Simulation summary

Q: What does r2SCAN+rVV10 give for the reaction O-[C6H11]* + HfCl4 → O-HfCl3* + [C6H11]Cl* at a full inhibitor layer of 3-hexyne (bound by hexyne + H* → C6H11*; 2.8 per nm²), less one molecule per cell, on wurtzite CoO(0001) with 5.7 bridging OH per nm² (a model of cobalt's native oxide) (1.40 nm² cell) (remark: an unconfirmed saddle)?
A: The Bader charge of the reacting O atom at the transition state is -1.13 e, the Bader charge of the reacting C atom at the transition state is 0.16 e, the Bader charge of the reacting Hf atom at the transition state is 2.51 e and the Bader charge of the reacting Cl atom at the transition state is -0.32 e.

Task: estimate the r2SCAN+rVV10 result for the reaction C3H9OSi* + H2 → C3H10OSi + H* at a full inhibitor layer of (dimethylamino)trimethylsilane (bound by SiMe3(NMe2) + H* → SiC3H9* + C2H7N; 2.5 per nm²) on disordered RuO$_{2}$ on Ru(0001) with an OH density of 3.8 nm⁻² (ruthenium native-oxide model) (lateral cell area: 1.57 nm²) (remark: an unconfirmed saddle; one patch of a glass that a learned potential made; the saddle covers only part of the step; the top comes before the co-reactant splits).
Answer: Bader charge of the reacting O atom at the transition state -1.33 e

Task: estimate the r2SCAN+rVV10 result for the reaction O-H* + Hf(NMe2)4 → O-Hf(NMe2)3* + HNMe2 (Hf(NMe2)4 = tetrakis(dimethylamido)hafnium) at a full inhibitor layer of aniline (bound by aniline + OH* → C6H6N* + H2O; 3.3 per nm²) on hydroxylated hexagonal La2O3(0001), with 10.0 OH per nm² (1.20 nm² cell) (remark: an unconfirmed saddle; the slab has a lower form; the surface has many forms, and lower ones may exist).
Answer: Bader charge of the reacting O atom at the transition state -1.29 e, Bader charge of the reacting H atom at the transition state 0.53 e, Bader charge of the reacting Hf atom at the transition state 2.45 e and Bader charge of the reacting N atom at the transition state -1.26 e

Q: What does r2SCAN+rVV10 give for the reaction O-[C3H9Si]* + LaCp3 → O-La(C5H5)2* + [C3H9Si]C5H5 (LaCp3 = tris(cyclopentadienyl)lanthanum) at a full inhibitor layer of (dimethylamino)trimethylsilane (bound by SiMe3(NMe2) + H* → SiC3H9* + C2H7N; 2.8 per nm²), less one molecule per cell, on a-SiO$_{2}$ (4.1 OH/nm²) (lateral cell area: 1.45 nm²) (remark: one patch of a glass that a learned potential made; the slab has a lower form)?
A: The Bader charge of the reacting O atom at the transition state is -1.61 e, the Bader charge of the reacting Si atom at the transition state is 2.78 e, the Bader charge of the reacting La atom at the transition state is 1.90 e and the Bader charge of the reacting C atom at the transition state is -0.30 e.